formula  symmetry  case  functional  volume [Å³ per atom]
GaAlAs₂  Cm  Cm ordering, 56% unlike pairs  PET-OMat-S (machine-learned potential)  24